According to transition-state theory on PBEsol with r²SCAN+rVV10's prefactor, an adsorbed Mg monomer on ML 1T-ZrS$_{2}$ (remark: the same calculation in r2SCAN+rVV10 missed its lab check on barriers) has a hopping rate per path in the easiest direction at 25 °C of 61 s⁻¹, a hopping rate per path in the easiest direction at 100 °C of 10000 s⁻¹, a hopping rate per path in the easiest direction at 250 °C of 3.3e+06 s⁻¹ and a hopping rate per path in the easiest direction at 400 °C of 8.3e+07 s⁻¹.